* Co2GaAl in P4/mmm, (110) surface, 4.1 Å film: DFT (PBE) surface energy 1.9 J m⁻²
* (1 0 1)-oriented tetragonal tungsten disilicide surface in I4/mmm, 14.8 Å slab: DFT (PBEsol) surface energy 2.4 J m⁻²
* (11-20)-oriented CSi3 surface in R3m, 10.2 Å slab: PET-OMAD-S (machine-learned potential) surface energy 0.9 J m⁻²
* BeFeCoSi in F-43m, (110) surface, 3.8 Å film: DFT-LDA (remark: doubtful: it includes the strain energy of another functional's geometry) surface energy 3.2 J m⁻²
* (0001)-oriented C40 niobium disilicide surface in P6222, 4.4 Å slab: DFT (PBE) (remark: doubtful: it includes the strain energy of another functional's geometry) surface energy 2.2 J m⁻²
* (1 1 1)-oriented L12 Fe3Ge surface, 4.1 Å slab: DFT (PBEsol) surface energy 1.9 J m⁻²
* (1 1 0)-oriented zinc blende magnesium oxide surface, 9.6 Å slab: PET-OMAD-S (machine-learned potential) surface energy 1.4 J m⁻² [measured: MgO (Fm-3m): surface energy = 1.2 J/m² (single crystal, solid-vapour)]
* (11-20)-oriented AgCrTe2 surface in P-3m1, 8.3 Å slab: DFT (PBEsol) surface energy 0.5 J m⁻²
* (10-10)-oriented hcp nickel surface in P63/mmc, 6.4 Å slab: vdW-DF-cx (remark: doubtful: it includes the strain energy of another functional's geometry) surface energy 2.8 J m⁻² [measured: Ni (Fm-3m): mean surface energy = 1.9 J/m² (at high temperature, weighted wire creep)]
* (1 0 0)-oriented Ga2PAs surface in P-4m2, 5.9 Å slab: PET-OMat-S (machine-learned potential) surface energy 0.7 J m⁻²
* (0 1 0)-oriented NbMo2 surface in Fmmm, 6.8 Å slab: DFT (PBEsol) surface energy 3.0 J m⁻²
* (1 0 0)-oriented titanium monosilicide surface in Cmmm, 5.4 Å slab: r2SCAN+rVV10 (remark: doubtful: it includes the strain energy of another functional's geometry) surface energy 1.9 J m⁻²